PBEsol predicts that Ru-site Bi in B2 VRu (1 in every 16 substituted) has an energy of substitution of 2.94 eV.
LDA gives Sb-site Bi (site 3 of 3) in monoclinic In6P2AsSb3 (space group Pm, monoclinic) (1 in every 6 substituted) (remark: doubtful: it includes the strain energy of another functional's geometry) an energy of substitution of 0.39 eV.
PBEsol predicts that K-site Sr in beta-KP2SbSe6 (1 in every 4 substituted) has an energy of substitution of -1.02 eV.
BLYP gives Y-site Sr (site 1 of 2) in monoclinic Y6PAs5 (space group C2/m, monoclinic) (1 in every 18 substituted) (remark: doubtful: it includes the strain energy of another functional's geometry) an energy of substitution of 1.32 eV.
optPBE-vdW gives N-site Cl (next to 2 Hf, 2 Ta and 2 Zr) in monoclinic ordered Hf0.5Zr1.5TaN3 (space group Cm, monoclinic) (1 in every 18 substituted) (remark: doubtful: it includes the strain energy of another functional's geometry) an energy of substitution of 4.82 eV.
PBEsol gives Ge-site Co in tetragonal GeSe2 (space group I-42d, tetragonal) (1 in every 10 substituted) an energy of substitution of 1.37 eV.
r2SCAN+D3(BJ) gives Sn-site Cd in cubic Zr6AuSn (space group Pm-3, cubic) (1 in every 4 substituted) an energy of substitution of 1.39 eV.
PET-OMat-S+D3(BJ) (machine-learned potential) predicts that Ti-site Ta in cubic TiAuAl (space group F-43m, cubic) (1 in every 8 substituted) has an energy of substitution of 1.22 eV.
r2SCAN+rVV10 gives Bi substituting for Zn in Ag2ZnI4 (space group Pmn21) (1 in 4) an energy of substitution of 1.87 eV.
PBEsol predicts that Ge-site Pb in alpha-cristobalite GeO2 (1 in every 8 substituted) has an energy of substitution of 3.42 eV.
optB86b-vdW predicts that Mo-site Ag in ε-MoO3 (1 in every 8 substituted) (remark: doubtful: it includes the strain energy of another functional's geometry) has an energy of substitution of 12.52 eV.
r2SCAN+rVV10 gives Pb-site Ga in rhombohedral PbRu2TiO6 (space group R3, rhombohedral) (1 in every 4 substituted) (remark: doubtful: it includes the strain energy of another functional's geometry) an energy of substitution of -1.52 eV.